First-principles data

## amorphous In-Zn-O with In:Zn = 1:1, O atom (bonded to 2 In and 3 Zn; 3.11 Å from the defect) at an O vacancy holding one H (charge +1; as H on metal; the missing O was bonded to 3 In and 1 Zn; nearest metals In at 2.0 Å, In at 2.3 Å, In at 2.5 Å, Zn at 2.6 Å and Zn at 2.6 Å)
r2SCAN meta-GGA results
remark: not checked against measurements; a learned potential made the glass; without the cell's charged background, about 0.2 eV higher per unit of positive charge; with the core hole its sign may differ
ΔEB(O 1s, initial state) with respect to the pristine-film O average: -0.06 eV
O 1s binding energy shift in the initial-state approximation, relative to the same atom without the defect: -0.10 eV

## elementary step HCOOH* + O* → HCOO* + OH* on Mo(321)
optB88-vdW//rev-vdW-DF2 results
remark: not checked against measurements
reaction energy for separately adsorbed reactants and products: -0.71 eV